[TPSSh] As₄TeS₅ (Cm) (remark: doubtful: it includes the strain energy of another functional's geometry): mixing energy relative to As₂Te₃ and As₂S₃ in the C2/m structure = 9.794 meV per atom
[vdW-DF-C09] As2Te2S (C2/m) (remark: doubtful: it includes the strain energy of another functional's geometry): mixing energy relative to As₂Te₃ and As₂S₃ in the C2/m structure = 35.52 meV per atom